* Ti6O in P-31c, (11-24) surface: r²SCAN work function 3.49 eV
* CaAl2O4 in C2: HSE06 calculated least direct gap 6.13 eV
* CoAsP in P21/c: r²SCAN density 6.46 g/cm³, energy above competing phases -1 meV/atom, cohesive energy 4.07 eV/atom
* Fe17O18 in P-1: r²SCAN+U, by a search for non-collinear orders net moment with spins free to turn 0.00 μB per formula unit